- Al/Co-terminated CoAl(110): Al(Me-amd)Cl2* -> AlCl2* + Me-amd*, Me-amd: N,N'-dimethylacetamidinate: RPBE//rev-vdW-DF2 (remark: this method puts whole depositions too far uphill) reaction energy at infinite separation of the adsorbed species -0.24 eV
- bare Ru(0001), reaction HfCp(NMe2)3 → Hf(C5H5)(NMe2)2* + NMe2* (HfCp(NMe2)3 = (cyclopentadienyl)tris(dimethylamido)hafnium) at a full inhibitor layer of C6H6 (bound by C6H6 → C6H6*; 2.5 per nm²), 1.57 nm² cell: optB88-vdW//r2SCAN+rVV10 (remark: not checked against measurements; the inhibitors move aside, over an unknown barrier) final-state energy with products adsorbed, relative to reactants at infinite separation 1.26 eV
- MoO(OH)I2* + H* → MoOI2* + H2O* step on the (111) surface of Mo: optB88-vdW//rev-vdW-DF2 (remark: this method puts whole depositions too far uphill; a bond is so stretched that an adsorbate may be little more than its pieces) reaction energy at infinite separation of the adsorbed species 1.21 eV
- the reaction SiH3CH3* → CH3* + SiH3* on Si-terminated NiSi2(111): rev-vdW-DF2 (remark: not checked against measurements) reaction energy at infinite separation of the adsorbed species -0.86 eV